Computed values

Calculations on potassium sodium titanium fluoride (KNaTiF6) (space group P4/nmm) with PBEsol yield a formation energy per atom of -3.25 eV per atom.
With PBE, we obtain for ZrIrB (space group Pnma) a formation energy per atom of -0.76 eV per atom.
With PBE, we obtain for cesium tin fluoride (Cs2SnF6) (space group Fm-3m) a formation energy per atom of -2.75 eV per atom.
With PBE, we obtain for CoRh2Te4 (space group C2/m) (no spin) a formation energy per atom of -0.28 eV per atom.
With r²SCAN+rVV10, we obtain for Cu2Al2CrSe5 (space group C2) a formation energy per atom of -0.65 eV per atom.
With r2SCAN, we obtain for Tc2MnSn (space group Fm-3m) a formation energy per atom of 0.00 eV per atom.
With r²SCAN+D4, we obtain for BiBrF8 (space group P2/c) a formation energy per atom of -1.56 eV per atom.
Calculations on sodium cadmium selenide (Na2CdSe2) (space group P21/c) with r²SCAN+rVV10 yield a formation energy per atom of -1.08 eV per atom.
With r2SCAN, we obtain for EuPt5InP2 (space group P4/mmm) a formation energy per atom of -0.78 eV per atom.
Calculations on potassium nickel antimonide (K2NiSb2) (space group Cmmm) with r2SCAN yield a formation energy per atom of -0.33 eV per atom.
With r²SCAN+D4, we obtain for BiBr3 (space group Pnma) a formation energy per atom of -0.78 eV per atom. Experiment gives BiBr3 (P21/c) a formation enthalpy of -276.1 kJ/mol, or -0.7154 eV/atom (298 K).
Calculations on VCoAs (space group Pnma) (no spin) with PBE yield a formation energy per atom of -0.41 eV per atom.
Calculations on RbAgCrO4 (space group P31c) with r2SCAN yield a formation energy per atom of -1.64 eV per atom.
Calculations on CsClF2 (space group I4/mcm) with r²SCAN+rVV10 yield a formation energy per atom of -1.89 eV per atom.
Calculations on bismuth chloride (BiCl3) (space group P21/c) with r²SCAN+D4 yield a formation energy per atom of -1.17 eV per atom. In experiments on BiCl3 (phase not stated), the formation enthalpy is -379.1 kJ/mol (298 K).
Calculations on Rb2KScF6 (space group I4/m) with r2SCAN yield a formation energy per atom of -3.58 eV per atom.